Computed values

K<sub>3</sub>NdS<sub>6</sub>Sm<sub>2</sub> in C2/m; r2SCAN+rVV10; heat of formation: -2.17 eV per atom
Cr<sub>4</sub>Cs<sub>2</sub>O<sub>13</sub> in P2<sub>1</sub>/c; r²SCAN; heat of formation: -1.89 eV per atom
BiPbRb in Imm2; r2SCAN+rVV10; heat of formation: -0.38 eV per atom
Pt<sub>2</sub>Sn<sub>3</sub>Y<sub>3</sub> in Cmcm; r²SCAN; heat of formation: -1.08 eV per atom
Rb2PtP2 in Cmcm; r2SCAN+rVV10; heat of formation: -0.63 eV per atom
orthorhombic CoLa<sub>2</sub>O<sub>4</sub> in Cmce; r2SCAN+U; heat of formation: -3.03 eV per atom
Li<sub>3</sub>PaS<sub>6</sub>Y<sub>2</sub> in C2/m; r²SCAN; heat of formation: -1.95 eV per atom
FeLa<sub>8</sub>Rh<sub>2</sub> in C2/m; r²SCAN; heat of formation: -0.20 eV per atom
Ac<sub>2</sub>MgMnS<sub>6</sub> in P2<sub>1</sub>/c; r²SCAN; heat of formation: -1.81 eV per atom
Ga<sub>2</sub>Ni<sub>4</sub>Sr in I4/mcm; r²SCAN; heat of formation: -0.30 eV per atom
V<sub>17</sub>Zr<sub>2</sub> in R-3m; r²SCAN; heat of formation: 0.11 eV per atom
NbRhTe<sub>5</sub> in Cmcm; r2SCAN+rVV10; heat of formation: -0.42 eV per atom